formula & space group & method & remark & enthalpy of mixing ΔH$_{mix}$ from the I$\bar{4}$m2 end members Y$_{2}$VAsO$_{8}$ and Lu$_{2}$VAsO$_{8}$ [meV/atom] \\
\hline
YLuVAsO$_{8}$ & I$\bar{4}$m2 & HSE & doubtful: it includes the strain energy of another functional's geometry & 5.064 \\